Computed values

Q: What does HSE06 ΔSCF on r²SCAN+rVV10 geometries give for an N atom (bonded to 2 C and Si, and to Hf of the surface; one of 2 alike) of intact adsorbed SiMe2(NMe2)2 on F-terminated amorphous HfO2 (6.7 F nm⁻²) (coverage = 0.84/nm2) (remark: not checked against measurements; one small patch, and a learned potential made the glass; the surface is metastable, as it has a lower form)?
A: The ΔE_b(N 1s) vs. N bound to 2 C and one Si in gaseous (CH3)2Si[N(CH3)2]2 is 1.65 eV.

Task: estimate the PBEsol ΔSCF on r²SCAN geometries result for Hf on Si's site next to a vacancy of N in beta-Si3N4 [P63/m] (charge -1, on the N site with 3 Si at 1.73 Å, atom: N with 2 Si at 1.68 to 1.69 Å and 1 Hf at 2.05 Å, 2.1 Å from the defect) (remark: such values missed their lab check).
Answer: N 1s binding energy shift with respect to the corresponding site in the pristine bulk -1.41 eV and N 1s core-level binding energy shift relative to the average over N sites in the perfect crystal -1.32 eV

Task: estimate the HSE06 ΔSCF result for an N atom (bonded to 3 Si at 1.71 to 2.06 Å; 3.2 Å from the defect's centre; 3.2 Å into the amorphous Si3N4 from the interface) at an O vacancy (charge -1; spin moment 1 μB; 0.3 Å into the amorphous Si3N4 from the interface) in a stack of SiO2 with an underlying Si3N4 layer (remark: atoms' shifts narrowly missed their lab check; one small model of the interface; the mean of any spin-split line; the carrier is trapped on other atoms nearby).
Answer: N 1s chemical shift relative to the same atom in the absence of the defect -1.55 eV

Task: estimate the r²SCAN ΔSCF result for the N_O–F_O center in zirconium silicate [I4_1/amd, No. 141] (charge 0, atom: N with 1 Si at 1.62 Å and 2 Zr at 2.08 to 2.14 Å, part of the defect) (remark: such values missed their lab check).
Answer: N 1s BE shift referenced to the nitrogen-on-oxygen defect with charge -1 0.67 eV, N 1s initial-state CLS vs. N_O (q = -1) 0.58 eV and final-state contribution to the N 1s core-level shift relative to N on the O site in charge state -1 0.09 eV

Q: What does r²SCAN ΔSCF on HSE06 geometries give for an N atom (bonded to 1 Al at 1.90 Å and 3 Ga at 1.94 to 1.97 Å; 3.2 Å from the defect's centre; 1.6 Å into the Al0.25Ga0.75N from the interface at the N face (000-1) of GaN) at an N vacancy (charge +1; 1.6 Å into the Al0.25Ga0.75N from the interface at the N face (000-1) of GaN) in a stack of pseudomorphic Al0.25Ga0.75N/GaN(0001) (remark: atoms' shifts narrowly missed their lab check; one small model of the interface; the alloy is an ordered stand-in)?
A: The N 1s chemical shift relative to the same atom in the absence of the defect is 0.39 eV.

Task: estimate the r²SCAN ΔSCF on r²SCAN+rVV10 geometries result for an N atom (bonded to 2 C and Zr; one of 3 alike) of intact adsorbed Zr(NMe2)4 on amorphous Al2O3 with 7.2 OH per nm² (coverage 0.45 per nm²) (remark: not checked against measurements; one small patch, and a learned potential made the glass; the surface is metastable, as it has a lower form; at best metastable, as a reacted form is lower).
Answer: N 1s core-electron binding energy shift (ΔCEBE) from N attached to 2 C and one Zr in gaseous Zr(N(CH3)2)4 0.06 eV, nitrogen 1s binding-energy shift due to initial-state effects, relative to N bonded to 2 C and Zr in an isolated TDMAZr molecule 0.71 eV and ΔE_FS, final-state part of the N 1s CLS referenced to N bound to 2 C and Zr in gaseous Zr(N(CH3)2)4 -0.65 eV

Task: estimate the HSE06 ΔSCF on r²SCAN+rVV10 geometries result for an N atom (in C7H12NZr; bonded to 2 C and Zr) of the adsorbed product of the step O-Zr(C5H5)(NMe2)2* → O-ZrH(C5H5)(NMe2)* + MeN=CH2 (earlier: ZrCp(NMe2)3 binds at O-H and loses NMe2 as HNMe2) on α-cristobalite SiO2(101) with 4.9 single silanols per nm² (coverage 0.61 per nm²) (remark: not checked against measurements; the product may have lower forms).
Answer: ΔE_B N 1s relative to ZrCp(NMe2)3 in the gas phase, N with 2 C and Zr neighbours, averaged over 3 atoms 0.81 eV

Task: estimate the HSE06 ΔSCF on r²SCAN+rVV10 geometries result for an N atom (in C6H16NSi; bonded to 2 C and Si, and to Cu of the surface) of reacted SiH3(NiPr2) (split into C6H16NSi (on Cu and O) and H (on Cu)) on pristine Cu2O(111) (coverage = 0.81/nm2) (remark: not checked against measurements; another termination may be more stable; the surface is metastable, as it has a lower form; includes a rearrangement of the slab; other products may be lower).
Answer: N 1s XPS chemical shift vs. the N atom bonded to 2 C and Si in the free SiH3(NiPr2) molecule 1.03 eV

Q: What does PBEsol ΔSCF on r²SCAN geometries give for Ge on Al's site next to Y on Al's site in wurtzite AlN [P63mc] (charge +1, atom: N with 1 Ge at 1.84 Å, 2 Al at 1.88 to 1.90 Å and 1 Y at 2.19 Å, 1.8 Å from the defect) (remark: such values missed their lab check)?
A: The ΔE_B(N 1s) relative to the perfect crystal is 0.68 eV.

Task: estimate the r²SCAN ΔSCF on r²SCAN+rVV10 geometries result for an N atom (in C8H23N2Si; bonded to 2 C and Si, and to Ga of the surface) of reacted SiH2(NEt2)2 (turned into C8H23N2Si (with H from the slab, on Ga and O)) on amorphous InGaZnO4 surface at a coverage of 6.9 OH per nm² (coverage = 0.43/nm2) (remark: not checked against measurements; one small patch, and a learned potential made the glass; the surface is metastable, as it has a lower form; other products may be lower).
Answer: core-level N 1s binding-energy shift relative to N bonded to 2 C and Si in gaseous SiH2(NEt2)2 0.15 eV, initial-state part of the N 1s shift (relative to N bonded to 2 C and Si in gaseous SiH2(NEt2)2) 1.41 eV and final-state (screening) part of the N 1s shift (relative to N bonded to 2 C and Si in gaseous SiH2(NEt2)2) -1.26 eV

Task: estimate the PBEsol ΔSCF on HSE06 geometries result for an N atom (bonded to 3 Si at 1.74 to 1.80 Å; 1.5 Å from the defect's centre; 4.6 Å into the amorphous Si2N2O from the interface) at an N vacancy (charge +1; 4.6 Å into the amorphous Si2N2O from the interface) in a stack of Si2N2O/Si(001) stack (remark: atoms' shifts narrowly missed their lab check; one small model of the interface).
Answer: N 1s chemical shift relative to the same atom in the absence of the defect 1.02 eV, initial-state contribution to the N 1s core-level shift relative to the same atom without the defect 1.19 eV and final-state component of the N 1s CLS vs. the same atom in the defect-free cell -0.17 eV

Task: estimate the HSE06 ΔSCF on r²SCAN+rVV10 geometries result for an N atom (in a molecule with no bond to the surface; bonded to H and 2 C) of intact adsorbed imidazole on (2×1)-reconstructed Si(100) surface with one Si–OH and one Si–H per dimer, all Si–OH on the same side of the row (coverage = 0.85/nm2) (remark: not checked against measurements; the surface is metastable, as it has a lower form).
Answer: core-level N 1s binding-energy shift (relative to N bonded to H and 2 C in gaseous imidazole) -0.55 eV

Q: What does r²SCAN ΔSCF on r²SCAN+rVV10 geometries give for an N atom (bonded to 2 C and Hf; one of 2 alike) of intact adsorbed HfCp(NMe2)3 on pristine aluminum (111) substrate (coverage = 0.91/nm2) (remark: not checked against measurements; the hole is probably overscreened in this small cell; a charge-transfer final state, so the main line may lie higher)?
A: The core-level N 1s binding-energy shift (relative to N bonded to 2 C and Hf in gaseous HfCp(NMe2)3, a mean over 3 such atoms, after adding the adsorbate-free surface's work function) is 0.58 eV and the final-state (screening) part of the N 1s shift (relative to N bonded to 2 C and Hf in gaseous HfCp(NMe2)3, a mean over 3 such atoms, after adding the adsorbate-free surface's work function) is -1.17 eV.

Task: estimate the r²SCAN ΔSCF on HSE06 geometries result for an N atom (bonded to 3 Si at 1.75 to 1.86 Å; 3.3 Å from the defect's centre; 2.8 Å into the amorphous Si3N4 from the interface at the N face (000-1) of GaN) at interstitial H (charge +1; 0.2 Å into the amorphous Si3N4 from the interface at the N face (000-1) of GaN) in a stack of Si3N4/GaN (polar faces) (remark: atoms' shifts narrowly missed their lab check; one small model of the interface).
Answer: N 1s chemical shift relative to the same atom in the absence of the defect 0.31 eV

Q: What does PBEsol ΔSCF on r²SCAN+rVV10 geometries give for an N atom (bonded to C and Mo, and to 2 Ru of the surface) of intact adsorbed Mo(NtBu)2(NMe2)2 on bare Ru(0001) (coverage 0.63 per nm²) (remark: not checked against measurements; partly dissociated, with a bond stretched by over 18%)?
A: The core-level N 1s binding-energy shift (relative to N bonded to C and Mo in gaseous Mo(NtBu)2(NMe2)2, after adding the adsorbate-free surface's work function) is 0.28 eV.

Task: estimate the PBEsol ΔSCF on HSE06 geometries result for an N atom (bonded to 3 Si at 1.70 to 1.74 Å; 2.4 Å from the defect's centre; 2.1 Å into the amorphous Si4O5N2 from the interface) at a Si dangling bond (backed by two N and one O) with added Cl (charge 0; 2.3 Å into the amorphous Si4O5N2 from the interface) in a stack of Si4O5N2/Si(001) stack (remark: atoms' shifts narrowly missed their lab check; one small model of the interface).
Answer: N 1s chemical shift relative to the same atom in the absence of the defect 0.15 eV, initial-state contribution to the N 1s core-level shift relative to the same atom without the defect 0.18 eV and final-state component of the N 1s CLS vs. the same atom in the defect-free cell -0.03 eV